crystal & space group & functional & Hill shear modulus [GPa] & Hill-averaged Young's modulus [GPa] & elastic tensor component C$_{11}$ [GPa] & elastic tensor component C$_{12}$ [GPa] & elastic tensor component C$_{13}$ [GPa] & elastic tensor component C$_{33}$ [GPa] \\
\hline
CoFeP & P$\bar{6}$2m & PET-OMat-S (machine-learned potential) & 103.9 & 268.4 & 355.7 & 169.4 & 128.9 & 361.9 \\